formula & symmetry & case & functional & remark & result \\
\hline
CaCdS$_{4}$Zn$_{2}$ & Amm2 & - & DFT (PBEsol) & - & hole effective mass m$_{h}$* harmonically averaged over directions 0.445 m_e; polycrystalline shear modulus in the Voigt-Reuss-Hill approximation 11.64 GPa; aggregate Young's modulus Y (VRH) 32.82 GPa; Voigt-Reuss-Hill Poisson ratio ν$_{VRH}$ 0.410; polycrystalline longitudinal sound velocity 4.532 km s⁻¹ \\
HfPt$_{2}$S$_{4}$Se$_{2}$ & P$\bar{3}$m1 & - & HSE12s & - & calculated lowest direct band-gap energy E$_{dir}$ 1.745 eV \\
Ca3In2Al & Cmmm & - & PET-MAD-S 1.6 (machine-learned potential) & - & cell volume per atom 27.4 Å³ per atom \\
NaCaBi & F-43m & - & mBEEF & - & hole effective mass m$_{h}$* harmonically averaged over directions 1.533 m_e \\
CoCrCu$_{2}$O$_{4}$ & C2/m & +2.4% equibiaxial strain in (001) & PBEsol+SOC & - & magnetic moment per atom 0.00 Bohr magnetons per atom \\
Hf$_{2}$PtSSe$_{5}$ & P3m1 & - & rVV10 & doubtful: the gap is so narrow that the bands may be inverted & hole effective mass m$_{h}$* harmonically averaged over directions 0.567 m_e \\
tetragonal strontium hafnium oxide & I4/mcm & +1% equibiaxial strain in (001) & DFT (PBEsol) & - & lowest zone-center optical phonon frequency (negative if imaginary) -93.23 cm^-1; average ε$_{∞}$ 4.476; directionally averaged long-wavelength refractive index 2.116; optical birefringence (extraordinary minus ordinary) 0.034 \\
CrN$_{2}$RuTa$_{2}$ & P4mm & - & mBEEF & - & cell volume per atom 11.3 Å³ per atom \\
SrSn2S3 & I4/mmm & on the lattice of CaSn2S3 & HSE06 hybrid DFT & doubtful & calculated lowest direct band-gap energy E$_{dir}$ 0.248 eV \\
mercuric peroxide (HgO$_{2}$) & Pa$\bar{3}$ & - & MACE-MPA-0 (machine-learned potential) & - & lowest zone-center optical phonon frequency (negative if imaginary) 38.01 cm^-1 \\
BiCdSbSr$_{2}$ & Cmc2$_{1}$ & - & PET-OMat-S (machine-learned potential) & - & polycrystalline shear modulus in the Voigt-Reuss-Hill approximation 16.16 GPa; aggregate Young's modulus Y (VRH) 40.45 GPa; Voigt-Reuss-Hill Poisson ratio ν$_{VRH}$ 0.252; polycrystalline longitudinal sound velocity 2.893 km s⁻¹; transverse sound velocity v$_{t}$ of the polycrystalline aggregate 1.666 km s⁻¹; θ$_{D}$^el 167.9 K \\
Mg4Au4Al3Ga & P-43m & - & HSE06 hybrid DFT & - & cell volume per atom 20.0 Å³ per atom \\
Au$_{3}$FrS$_{2}$ & P$\bar{3}$m1 & using the FrAg$_{3}$S$_{2}$ cell parameters & HSE06 hybrid DFT & - & calculated lowest direct band-gap energy E$_{dir}$ 2.573 eV \\
InMg$_{2}$Pd$_{3}$ & R$\bar{3}$m & - & r2SCAN+D3(BJ)-ATM & - & formation energy per atom -0.50 eV/atom \\
SbSc$_{3}$Se$_{2}$Te$_{4}$ & R3m & - & SevenNet-l3i5+D3(BJ) (machine-learned potential) & - & polycrystalline shear modulus in the Voigt-Reuss-Hill approximation 18.70 GPa; aggregate Young's modulus Y (VRH) 48.34 GPa; elastic stiffness constant C$_{11}$ 70.55 GPa; elastic stiffness constant C$_{12}$ 24.33 GPa; elastic stiffness constant C$_{13}$ 26.24 GPa; elastic stiffness constant C$_{33}$ 56.12 GPa \\
AsBa$_{2}$O$_{6}$Sc & Fm$\bar{3}$m & - & DFT (PBEsol) & - & calculated energy gap 2.88 eV \\
zinc telluride (ZnTe) & P6$_{4}$22 & shear strain of +2.25% between the [0001] and [1$\bar{1}$00] directions & DFT (PBEsol) & - & strain energy E$_{s}$ 1.245 meV atom⁻¹; tangential stress 0.706 GPa \\
Cu$_{2}$LaO$_{2}$ScTe$_{2}$ & P4mm & - & HSE06 hybrid DFT & - & effective mass of electrons 0.73 m_e \\
ScSrTe$_{4}$Y & P2/m & - & r2SCANh & - & calculated energy gap 1.41 eV \\
MoS$_{3}$Sn$_{2}$Te$_{3}$ & P3m1 & - & r2SCAN+rVV10 & - & mass density 5.865 g cm⁻³; mean nearest-neighbor separation 2.681 angstrom; a 3.727 angstrom; lattice parameter c 19.11 angstrom; Mo-site bond length averaged over the 3 nearest neighbours 2.448 angstrom \\
AlPbP & P3m1 & - & PET-MAD-S 1.6 (machine-learned potential) & without LO-TO splitting & highest-frequency Γ mode without LO–TO splitting 456 cm^-1 \\
ordered Sn$_{0.5}$Ge$_{0.5}$O$_{2}$ & I$\bar{4}$m2 & -2.4% equibiaxial strain in (001) & GW (G₀W₀@r2SCAN) & - & calculated energy gap 3.66 eV \\
CNb$_{2}$SeTe & Cm & - & vdW-DF2 & - & DOS within ~0.4 eV of E$_{F}$ 0.322 states/eV per atom \\
Hf2TaNbGe2 & Immm & - & r2SCAN meta-GGA & - & a 3.818 angstrom; lattice parameter b 3.882 angstrom; lattice parameter c 14.77 angstrom; mass density 11.78 g cm⁻³; mean nearest-neighbor separation 2.752 angstrom; average distance d$_{avg}$ from Hf to the 5 nearest atoms 2.785 angstrom \\